Calculations on subsurface interstitial N under the Ru(0001) surface (the most weakly bound atom of an adsorbed layer of 5.2 N atoms/nm² (3 per cell), with the others left on the surface, most stable site 2.15 to 4.3 Å deep) with RPBE on rescaled rev-vdW-DF2 geometries (remark: the same calculation in rev-vdW-DF2 missed its lab check on pure metals) yield an energy relative to adsorbed N of 2.30 eV.
With BEEF-vdW on rescaled rev-vdW-DF2 geometries, we obtain for Al/Sc-terminated Al3Sc(111) with N in a subsurface interstitial position (the most weakly bound atom of an adsorbed layer of 4.6 N atoms/nm² (4 per cell), with the others left on the surface, most stable site up to 2.15 Å deep) (remark: the same calculation in rev-vdW-DF2 missed its lab check on pure metals) an energy relative to adsorbed N of 0.15 eV.
Calculations on N at a subsurface interstitial site of Al-terminated θ-CuAl2(001) (the most weakly bound atom of an adsorbed layer of 5.5 N atoms/nm² (4 per cell), with the others left on the surface, most stable site up to 2.15 Å deep) with r²SCAN+rVV10 on rescaled rev-vdW-DF2 geometries (remark: the same calculation in rev-vdW-DF2 missed its lab check on pure metals; a whole plane shifted sideways, so it may depend on the slab's size) yield an energy relative to adsorbed N of 0.91 eV.
With rev-vdW-DF2, we obtain for N at a subsurface interstitial site of Mo(110) (the most weakly bound atom of an adsorbed layer of 5.3 N atoms/nm² (3 per cell), with the others left on the surface, most stable site 2.15 to 4.3 Å deep) (remark: this method missed its lab check on pure metals) an energy relative to adsorbed N of 1.53 eV.
Calculations on Ni/Si-terminated NiSi(111) with N in a subsurface interstitial position (axes b < a < c, the most weakly bound atom of an adsorbed layer of 10.4 N atoms/nm² (8 per cell), with the others left on the surface, most stable site 2.15 to 4.3 Å deep) with rev-vdW-DF2 (remark: this method missed its lab check on pure metals) yield an energy relative to adsorbed N of 1.34 eV.
Calculations on subsurface nitrogen occupying an interstitial position in Al-terminated RuAl(100) (the most weakly bound atom of an adsorbed layer of 5.6 N atoms/nm² (4 per cell), with the others left on the surface, most stable site 2.15 to 4.3 Å deep) with rev-vdW-DF2 (remark: this method missed its lab check on pure metals) yield an energy relative to adsorbed N of 1.08 eV.
Calculations on N at a subsurface interstitial site of Rh(111) (the most weakly bound atom of an adsorbed layer of 5.3 N atoms/nm² (3 per cell), with the others left on the surface, most stable site up to 2.15 Å deep) with RPBE on rescaled rev-vdW-DF2 geometries (remark: the same calculation in rev-vdW-DF2 missed its lab check on pure metals) yield an energy relative to adsorbed N of 1.41 eV.
With r²SCAN+rVV10 on rescaled rev-vdW-DF2 geometries, we obtain for N absorbed interstitially just under the Si-terminated (111) surface of TiSi2 (C54) (axes a < b < c, the most weakly bound atom of an adsorbed layer of 4.4 N atoms/nm² (3 per cell), with the others left on the surface, most stable site 2.15 to 4.3 Å deep) (remark: the same calculation in rev-vdW-DF2 missed its lab check on pure metals; the clean surface is partly reconstructed) an energy relative to adsorbed N of 1.87 eV.
Calculations on N at a subsurface interstitial site of Ir(111) (the most weakly bound atom of an adsorbed layer of 5.2 N atoms/nm² (3 per cell), with the others left on the surface, most stable site up to 2.15 Å deep) with BEEF-vdW on rescaled rev-vdW-DF2 geometries (remark: the same calculation in rev-vdW-DF2 missed its lab check on pure metals; reference state: metastable, as a structure with two adatoms bonded lies lower) yield an energy relative to adsorbed N of 1.78 eV.